Crystal & System & Theory & Remark & Quadrupole coupling C_Q of ¹¹⁵In [MHz] & Field-gradient asymmetry η \\
\hline
low-density amorphous InGaZnO$_{4}$ (4.75 g/cm³) & In atom (with a share of the trapped electrons; neighbours O at 2.17, 2.20 and 2.20 Å; nearest metal Zn at 2.54 Å; 2.87 Å from the defect) at an O vacancy (charge 0; the missing O was bonded to 2 In, 1 Ga and 1 Zn; nearest metals Ga at 2.0 Å, Zn at 2.5 Å, In at 2.6 Å, In at 2.9 Å and Zn at 3.3 Å) & LAK on r2SCAN geometries & such values missed their lab check, which had only other elements; a learned potential made the glass & -300 & 0.73 \\